Simulation summary

compound; case; theory; remark; quadrupole coupling C_Q of ¹⁷O [MHz]
non-crystalline InGaZnO₄; O atom (bonded to 3 In and 1 Zn at 1.89 to 2.27 Å), pristine structure from quench run 8; r2SCAN with semicore states; "such values missed their lab check; a learned potential made the glass"; 2.14